First-principles data

We ran HSE06 on the (010) surface of CuIrF6 (P-1) (ending in F over 2 F, from the bulk band edges) and found that its electron affinity χ is 6.85 eV.
When interstitial Cu in LiCuO (I4/mmm) (in the growth that favours it most) is calculated with r2SCAN with HSE06 band edges, the defect formation energy of the +1 charge state for E$_F$ at the valence band edge is -0.12 eV, the defect formation energy of the 0 charge state for E$_F$ at the valence band edge is 1.08 eV and the defect formation energy of the -1 charge state for E$_F$ at the valence band edge is 2.92 eV.
When a (110)-oriented Sc$_4$O surface (Cmce, no. 64) (outermost layer a half-occupied layer of O, subsurface 2 Sc) is calculated with r²SCAN, the E$_{surf}$ is 1.38 J/m2.
We ran r2SCAN+rVV10 with HSE06 band edges on a vacancy on the S sublattice in ordered Mg$_{0.2}$Cd$_{0.8}$S (I$\bar{4}$, no. 82) (site 2c at 0 0.5 0.25) and found that its full width at half maximum of the emission band at 300 K for hole capture at charge +1 is 0.57 eV.
When a (10$\bar{1}$)-oriented Ca$_5$GeSe$_6$ surface (C2/m, no. 12) (outermost layer Ca$_5$GeSe$_6$, subsurface Ca$_5$GeSe$_6$, from the bulk band edges) is calculated with HSE06, the electron affinity χ is 2.12 eV.
When a (011)-oriented SnSO$_4$ surface (P$\bar{1}$, no. 2) (outermost layer Sn, subsurface 2 O) is calculated with r2SCAN+rVV10, the calculated E$_g$,surf is 3.49 eV.
When a (001)-oriented TaNb$_2$Ir surface (P4$_2$/mmc, no. 131) (outermost layer a half-occupied layer of Ta, subsurface Nb$_2$Ir) is calculated with r²SCAN, the work function Φ is 4.17 eV.
We ran r²SCAN on a (102)-oriented Hf$_2$ZrPtAu$_2$Al$_3$ surface (Amm2, no. 38) (outermost layer PtAl, subsurface Zr) and found that its work function Φ is 4.41 eV.
We ran r2SCAN with HSE06 band edges on antisite Ta on the Y sublattice in T-YTaO$_4$ (I4$_1$/a, no. 88) (remark: further charges may be stable) and found that its E$_{ZPL}$ (hole capture, initial charge +1) is 4.09 eV, its relaxation energy for hole capture in charge state +1 is 0.78 eV, its ⟨ħω⟩ (h⁺ capture, initial q = +1) is 80 meV, its lower bound on the Huang–Rhys factor S for hole capture in charge state +1 is 9.7, its classical hole capture barrier (q = +1) is 3.51 eV and its free-to-bound emission peak (radiative hole capture, initial q = +1) is 3.31 eV.
We ran r2SCAN+rVV10 on LiPdPaS$_3$ (Cmcm, no. 63) and found that its formation energy is -1.41 eV atom⁻¹.
We ran HSE06 on Mn incorporated on the Nb sublattice in K$_3$NbSe$_4$ (Pnma, no. 62) and found that its acceptor level (0/-) above E$_v$ is 1.18 eV, its acceptor level (0/-) below E$_c$ is 1.48 eV, its double acceptor level (-/2-) above E$_v$ is 1.92 eV and its double acceptor level (-/2-) below E$_c$ is 0.74 eV.
We ran r²SCAN on the (301) surface of CoPt8 (I4/mmm) (ending in CoPt8 over CoPt8) and found that its tensile surface stress τ averaged over in-plane directions is 4.3 N/m.
We ran r²SCAN on a (0001)-oriented Dy$_5$Tl$_3$ surface (P6$_3$/mcm, no. 193) (outermost layer 2 Dy, subsurface Dy$_3$Tl$_3$) and found that its work function Φ is 2.50 eV.
We ran r2SCAN with HSE06 band edges on interstitial H in CaTe2O5 (P21/c) (in the growth that favours it most) and found that its formation energy with the Fermi level at midgap is 0.65 eV.
We ran r²SCAN on the (20-1) surface of FeNi3 (C2/m) (ending in half a plane of Fe over Ni) and found that its m$_{loc}$ of the uppermost Fe sites is 3.15 μB and its m$_{loc}$ of the uppermost Ni sites is 0.88 μB.
We ran DD-RSH-CAM on a K-on-Ba substitution in BaHfSi3O9 (P-6c2) (remark: further charges may be stable) and found that its acceptor level (0/-) above E$_v$ is 2.31 eV and its acceptor level (0/-) below E$_c$ is 6.53 eV.
When a (010)-oriented MgSiP$_2$ surface (Pna2$_1$, no. 33) (outermost layer P, subsurface MgSi, from the bulk band edges) is calculated with HSE06, the ionization potential is 5.93 eV.
When a random substitutional alloy of Al$_{0.746}$Pt$_{0.254}$ (Fm$\bar{3}$m, no. 225) is calculated with r²SCAN, the V/N is 15.2 A^3/atom.
When the (001) surface plane of SmAu2Al2 (P4/nmm) (Al termination above 2 Au) is calculated with r²SCAN, the work function Φ is 4.14 eV.
When Be incorporated on the B sublattice in quartz-type BAsO$_4$ (P3$_1$21, no. 152) (in the growth that favours it most) is calculated with r2SCAN with HSE06 band edges (remark: further charges may be stable), the formation energy with the Fermi level at midgap is 0.40 eV.
When Al incorporated on the Zn sublattice in Zn$_3$Te$_2$Se (Cc, no. 9) (site 4a at 0 0.08 0) is calculated with r2SCAN+rVV10 with HSE06 band edges, the donor level (+/0) above E$_v$ is 2.21 eV and the donor level (+/0) below E$_c$ is 0.02 eV.
We ran HSE06 on Ge vacancy in In2GeSe (I-42d) (remark: further charges may be stable) and found that its double donor level (2+/+) above E$_v$ is 0.48 eV, its double donor level (2+/+) below E$_c$ is 0.01 eV, its donor level (+/0) above E$_v$ is 0.49 eV and its donor level (+/0) below E$_c$ is 0.00 eV.
We ran r²SCAN on a self-trapped hole in Ca2GeO4 (Pnma) and found that its E$_{trap}$ is 0.78 eV, its level energy relative to the VBM (E − E$_{VBM}$) is 2.05 eV, its strain energy of the distorted lattice is 1.27 eV and its barrier height for site-to-site hopping is 0.35 eV.
We ran r2SCAN with HSE06 band edges on a S interstitial in BaAl$_4$S$_7$ (Pmn2$_1$, no. 31) (in the growth that favours it most) and found that its defect formation energy of the +2 charge state for E$_F$ at the valence band edge is -0.06 eV, its defect formation energy of the +1 charge state for E$_F$ at the valence band edge is 0.58 eV, its defect formation energy of the 0 charge state for E$_F$ at the valence band edge is 1.45 eV, its defect formation energy of the -1 charge state for E$_F$ at the valence band edge is 4.45 eV and its defect formation energy of the -2 charge state for E$_F$ at the valence band edge is 6.92 eV.